Q: What does LDA give for Ga<sub>2</sub>SrO<sub>4</sub> (Fd-3m, no. 227)?
A: The hole effective mass m<sub>h</sub>* harmonically averaged over directions is 2.601 m₀.

Task: estimate the HLE17 result for half-Heusler HfRhAs (F-43m).
Answer: hole effective mass m<sub>h</sub>* harmonically averaged over directions 0.217 m₀